Computed values

Compound & Case & Theory & Remark & Result \\
\hline
Ta diffusion along the Σ13 (31-40)[0001] symmetric tilt grain boundary in hcp Ru & - & RPBE & the same calculation in r2SCAN missed its lab check & ΔE$_{sub}$ of Ta relative to the most stable Ta state there 0.00 eV; ΔE(Ta_Ru–V_Ru) vs. the lowest-energy Ta configuration there 1.38 eV; E(Ta interstitial or interstitialcy) − E(most stable Ta state there) 1.99 eV \\
Ta diffusion along the coincidence interface between Mo (110) and the (0001) face of β-Si$_3$N$_4$ & matched at 15:2 surface cells, rotated by 19.5°, Si3N4 strained by 3.6% and 1.5% & RPBE & the same calculation in r2SCAN missed its lab check; an idealized interface & ΔE$_{sub}$ of Ta relative to the most stable Ta state there 0.00 eV; ΔE(Ta_Mo–V_Mo) vs. the lowest-energy Ta configuration there 0.70 eV; E(Ta interstitial or interstitialcy) − E(most stable Ta state there) 1.00 eV \\